Calculated properties

tetragonal BaSr5GaBiO2 [P4/mmm] / PBE / D(E) averaged from about 0.4 eV below to about 0.4 eV above EF 0.263 states/eV per atom
orthorhombic intermetallic Au2InSn(100) [Pmn21], 6.1 Å film / PBE (remark: doubtful) / D(E) averaged from about 0.2 eV below to about 0.2 eV above EF 0.324 states/eV per atom
trigonal ordered W0.5Mo0.5Al5 [P312], Si substituting for Al (Si_{Al}) (site 4 of 5), 1 in 30 / PBE / cell parameter a 4.905 Å / c-axis lattice parameter 8.870 Å / mean dopant-site bond length (CN = 12) 2.786 Å / change in cell volume per atom -0.454 %
anatase HfO2 [I41/amd], (110) surface, 7.1 Å film / PBE / surface energy per unit area 1.7 J/m²
monoclinic In2GaAl3P3As3 [Cm] / PBEsol+D3(BJ) (remark: doubtful: it includes the strain energy of another functional's geometry) / E_form -0.3 eV atom⁻¹
cubic titanium nickel germanide (Ti6Ni16Ge7) [Fm-3m], neutral Ge monovacancy (V_{Ge}) (site 2 of 2), 29-atom cell, from the pure elements / PBEsol / E_form 2.6 eV
trigonal WSiC2 [P3m1], N substituting for C (N_{C}) (next to 3 Si and 1 W), 1 in 18 / PBEsol / ΔE_sub -1.6 eV
InGaAl2N4 [P-42m], Hg substituting for Al, 1 in 8 / LDA (remark: doubtful: it includes the strain energy of another functional's geometry) / ΔE_sub 5.7 eV
trigonal HfSeS [P3m1], Ga substituting for Hf (Ga_{Hf}) (site 1 of 2), 1 in 8 / r2SCAN (remark: doubtful: it includes the strain energy of another functional's geometry) / ΔE_sub 4.6 eV
orthorhombic ordered Ga0.2Al0.8As(100) [Imm2], 6.1 Å film / PBE / surface energy per unit area 0.7 J/m²
rhombohedral intermetallic NiCu3 [R-3m] / MACE-MPA-0 (machine-learned potential) / E_form 0.0 eV atom⁻¹
L10 CoPt(110), 11.3 Å film / PBEsol / surface energy per unit area 2.6 J/m²
rhombohedral intermetallic AgAl(11-20) [R-3m], 8.9 Å film / PBE / WF 4.4 eV
GeSiO4 [P21/c], (001) surface, 9.4 Å film / PBEsol (remark: doubtful: it includes the strain energy of another functional's geometry) / surface energy per unit area 1.8 J/m²
rhombohedral NaBiAsBr [R3m], neutral As monovacancy (V_{As}), 28-atom cell, from the pure elements / r²SCAN+D3(BJ) / E_form 2.0 eV
ε-Ti2N [P42/mnm] / PBEsol / cell parameter a 4.904 Å / c-axis lattice parameter 3.004 Å / volumetric mass density 5.044 g/cm^3 / average distance from each atom to its closest neighbor 2.059 Å / smallest interatomic separation 2.059 Å; vs expt.: a = 4.945, c = 3.034 Å (rutile), density 4.913 g/cm³ (X-ray density)